Task: estimate the hybrid DFT (HSE06) result for a neutral O-site vacancy in Lu₂TiO₅ (Cmcm, orthorhombic).
Answer: vacancy-induced Δμ_tot 2 μB

In experiments on MgO (Fm-3m), the band gap is 7.7 eV (approximate) and the density is 3.6 g/cm³ (periclase, specific gravity).
Task: estimate the r2SCANh result for magnesium oxide (MgO).
Answer: calculated smallest direct band-gap energy Eg,dir 6.64 eV, theoretical density 3.63 g/cm³ and energy relative to competing phases -1589 meV atom⁻¹

Q: What does DFT (r2SCAN) give for Y₄MgGa₁₂ (Im3̄m, cubic)?
A: The formation energy per atom is -0.53 eV/atom.

Q: What does r2SCAN+rVV10 give for a CsYHgTe₃(130) slab (Cmcm, orthorhombic)?
A: The surface energy per unit area is 0.36 J/m2.

Task: estimate the DFT (r2SCAN) result for NaScS₂ (R3̄m, rhombohedral).
Answer: theoretical density 2.74 g/cm³, energy relative to competing phases -169 meV atom⁻¹ and cohesive energy 4.77 eV/atom

Q: What does DFT (r2SCAN) give for GdMgAu (P6̄2m, hexagonal) (remark: the magnetic order is undecided)?
A: The net spin moment is 2.61 μ_B/atom.

Q: What does DFT (r2SCAN) give for CrTe₇S₇O₂₉(SO₃) (P1, triclinic) (remark: the magnetic order is undecided)?
A: The net spin moment is 0.04 μ_B/atom.

Q: What does DFT (r2SCAN) give for YPd₃S₄ (Pm3̄n, cubic)?
A: The shear modulus μ is 29 GPa and the Young's modulus E is 80 GPa.

Q: What does r2SCAN+rVV10 give for AgBiOTe (P4/nmm, tetragonal)?
A: The volume per atom is 20.9 A^3/atom.

Task: estimate the r2SCAN+U result for a V₉O₁₇(104̄) slab (P1̄, triclinic).
Answer: CO adsorption energy (ΔE_ads) at a cationic metal or metalloid center -1.00 eV

Task: estimate the HSE06+D3 result for Na3Ca3AlSb4 (P63mc).
Answer: calculated smallest direct band-gap energy Eg,dir 0.85 eV, calculated band gap in the presence of spin-orbit coupling 0.74 eV, theoretical density 3.79 g/cm³ and energy relative to competing phases 4 meV atom⁻¹

Q: What does RPBE give for a LuNiGe₂(105) slab (Immm, orthorhombic) (remark: on (105), S next to Lu, H to Ge and Lu)?
A: The dissociation barrier of adsorbed H₂S (RPBE) is 0.25 eV, the H₂S dissociation TS energy (RPBE) is -0.134 eV and the DFT-RPBE energy of side-by-side H₂S dissociation products is -0.57 eV.

Task: estimate the r2SCAN+rVV10 result for ZnAlBiTe (R3m).
Answer: net spin moment 0.00 μ_B/atom

Q: What does DFT (r2SCAN) give for Sc₂CoZn (P4/mmm, tetragonal)?
A: The bulk modulus K is 88 GPa.

Q: What does DFT (r2SCAN) give for Zr₇O₈N₄ (P1, triclinic)?
A: The theoretical density is 5.87 g/cm³, the energy relative to competing phases is 16 meV atom⁻¹ and the cohesive energy is 7.31 eV/atom.

Q: What does DFT (r2SCAN) give for Sc2MnNi3 (R-3m)?
A: The bulk modulus K is 126 GPa.